EuCm3V4O16 [C222] was studied in DFT-r2SCAN, where its formation energy equals -3.1 eV per atom. FeNiRhCu [F-43m] was studied in DFT-r2SCAN, where its elastic constant (C11) equals 241 GPa, its elastic constant (C12) equals 187 GPa and its elastic constant (C44) equals 127 GPa. Within DFT-r2SCAN, Y4Co2Pd [Cm] is found to have a nearest neighbours (Co–Co) of 2.30 Å, a nearest neighbours (Y–Co) of 2.74 Å, a nearest neighbours (Co–Pd) of 2.82 Å and a nearest neighbours (Y–Pd) of 2.83 Å. Mg2Ag3Au2 [C2/m] was studied in DFT-r2SCAN, where its elastic constant (C11) equals 144 GPa, its elastic constant (C12) equals 88.1 GPa, its elastic constant (C13) equals 66.6 GPa, its elastic constant (C22) equals 124 GPa, its elastic constant (C23) equals 77.7 GPa and its elastic constant (C33) equals 140 GPa. Within DFT-r2SCAN, Sr3Zn2Ga4 [C2/m] is found to have a width of hyperbolic range of 0.00 eV and a mean interband ε2 from 800 to 2500 nm of 29. Within r²SCAN+rVV10, Cs3TeO4F [P-43m] is found to have a gap slope with pressure of 10.4 meV/GPa, a computed gap slope with log volume of -0.28 eV, a computed least direct gap slope with log volume of -0.31 eV and a hydrostatic bulk modulus of 27.0 GPa. Within DFT-r2SCAN, PdAs [Pnma] is found to have a colour CIELAB (L*) of 84, a colour CIELAB (a*) of -1, a colour CIELAB (b*) of 8 and a colour CIELAB (C*) of 8. Sr2AgZnN [P21/m] was studied in DFT-r2SCAN, where its reflectance (450 nm) equals 32 %, its reflectance (550 nm) equals 33 %, its reflectance (633 nm) equals 36 % and its reflectance (650 nm) equals 40 %. Within DFT-r2SCAN, FeRh3Ga2 [P-3m1] is found to have a states at the Fermi level of 0.54 per eV per atom. C10H8Cu3I3N2S [P-1] was studied in r²SCAN+rVV10, where its mean Bader charge (N) equals -1.35 e, its mean Bader charge (H) equals 0.11 e, its mean Bader charge (Cu) equals 0.45 e, its mean Bader charge (C) equals 0.22 e, its mean Bader charge (S) equals -0.29 e and its mean Bader charge (I) equals -0.48 e. Within r²SCAN shifted to the HSE06 gap, ZnTeF6 [R-3] is found to have an onset of direct absorption at 1 per μm of 5.38 eV, a computed onset above band gap of 0.48 eV, an onset of direct absorption at 10 per μm of 5.41 eV, a direct absorption at 589 nm of 0.00 per μm and an efficiency of an ideal solar cell 0.5 μm thick by direct absorption of 0.0 %. Within r²SCAN shifted to the HSE06 gap, CsTiON [Pca21] is found to have a refractive index at 589 nm (along a) of 2.14, a refractive index at 589 nm (along b) of 2.13 and a refractive index at 589 nm (along c) of 2.18. Within DFT-r2SCAN, Sr2BiGaO6 [P21/c] is found to have an energy above hull of 16 meV/atom, a cohesive energy of 4.77 eV/atom, a density of 7.00 g/cm³ and a formation energy with spin-orbit coupling of -2.143 eV/atom. olivine-type CaYGaO4 was studied in DFT-r2SCAN, where its r2SCAN gap without the coupling equals 4.30 eV. MgCu6In [Amm2] was studied in DFT-r2SCAN, where its mean Bader charge (Mg) equals 1.58 e, its mean Bader charge (Cu) equals -0.32 e and its mean Bader charge (In) equals 0.36 e. La2NiRh [Amm2] was studied in DFT-r2SCAN, where its colour CIELAB (L*) equals 81, its colour CIELAB (a*) equals 0.00, its colour CIELAB (b*) equals 3 and its colour CIELAB (C*) equals 3.